When InGaZnO4 (space group R3m) doped with 3.1×10²¹ cm⁻³ Ge on 25% of the In sites (gallium and zinc occupying different crystal layers, neutral dopant superlattice, r2SCAN cell parameters of the undoped host, SOC excluded) is calculated with r2SCAN (remark: not checked against measurements), the number of free electrons per dopant atom is 1.
When W-substituted In2O3 (Ia-3, 3.12% of In atoms replaced, dopant density 9.5×10²⁰ cm⁻³) (r2SCAN cell dimensions of the dopant-free crystal, periodic neutral dopants on 6-coordinate sites with O ligands, local point group 2, spin-orbit effects excluded) is calculated with LAK on r²SCAN geometries (remark: not checked against measurements; another form is close in energy, and other methods may prefer it; one dopant per cell can't show mixed charge states), the number of free electrons per dopant atom is 1.
When monoclinic β-Ga2O3 (C2/m) with 4.17% of the Ga atoms replaced by W (1.6×10²¹ cm⁻³) (ordered array of neutral impurities, 6 nearest-neighbor O, pure host's r2SCAN lattice, local symmetry Cs, spin-orbit coupling neglected) is calculated with LAK on r²SCAN geometries (remark: not checked against measurements; one dopant per cell can't show mixed charge states; dopant states pin the Fermi level, so the carrier count is an estimate), the number of free electrons per dopant atom is 0.05.
When InGaZnO4 (R3m) with Ti on 25% of the Ga sites (3.1×10²¹ cm⁻³) (crystal with Ga and Zn in separate layers, periodic array of neutral dopants, at the undoped r2SCAN lattice, no spin-orbit coupling) is calculated with TASK on r²SCAN geometries (remark: not checked against measurements; one dopant per cell can't show mixed charge states; dopant states pin the Fermi level, so the carrier count is an estimate), the number of free electrons per dopant atom is 0.39.